Formula	System	Functional	Remark	Result
interstitial hydrogen near the GeO2/Ge(111) heterointerface	2.9 Å into the Ge from interface 1, bonded to 1 Ge at charge +1, bonded to 1 Ge at charge -1	HISS	one site in one model; its depth differs with its charge; the same calculation in HSE06 missed its lab check	thermodynamic transition level ε(+1/0) relative to the Ge valence band maximum 0.38 eV
a Ge vacancy near the interface of Al2O3 on Ge(001)	0.6 Å into the Ge from interface 1, the upper (001) face of Ge against Al2O3, at a site bonded to 2 Ge + 2 O	HISS	one site in one model; a metastable level in HSE06; the defect moves or rebonds away from this site; its rebonding leaves an atom further out short of a bond; not converged with the cell's size; the same calculation in HSE06 missed its lab check	thermodynamic transition level ε(-3/-4) relative to the Ge valence band maximum 0.60 eV
oxygen vacancy (V_O) in the vicinity of the HfO2/Ge(001) interface	0.2 Å into the amorphous HfO2 from interface 2, the lower (001) face of Ge against HfO2, at a site bonded to 2 Ge + 1 Hf	HSE06	one site in one model; one charge is only metastable; this method missed its lab check	thermodynamic transition level ε(-1/-2) relative to the Ge valence band maximum 0.80 eV; depth of the (-1/-2) transition level below the Ge conduction band edge -0.14 eV; (-1/-2) charge transition level above the VBM of amorphous HfO2 2.59 eV; (-1/-2) charge transition level below the CBM of amorphous HfO2 2.97 eV
near-interface Ge vacancy in SiO2/Ge(001)	0.8 Å into the Ge from interface 1, at a site bonded to 2 Ge + 2 O	HSE06	one site in one model; a metastable level; the defect moves or rebonds away from this site; a nearby site is lower; a lower state of another sort isn't counted; includes a wider rearrangement of the stack; not converged with the cell's size; this method missed its lab check	thermodynamic transition level ε(-2/-3) relative to the Ge valence band maximum 0.54 eV; depth of the (-2/-3) transition level below the Ge conduction band edge 0.13 eV; (-2/-3) charge transition level above the VBM of amorphous SiO2 3.92 eV; (-2/-3) charge transition level below the CBM of amorphous SiO2 3.55 eV
interface-near V_Si beneath pseudomorphically strained Ge on Si(001)	Δz = 0.7 Å into Si from interface 1, bonded to 2 Ge, 2 Si	TASK	one site in one model; one charge is only metastable; a nearby site is lower; a lower state of another sort isn't counted; the same calculation in HSE06 missed its lab check	thermodynamic transition level ε(0/-1) relative to the Ge valence band maximum -0.19 eV; thermodynamic transition level ε(-1/-2) relative to the Ge valence band maximum 0.10 eV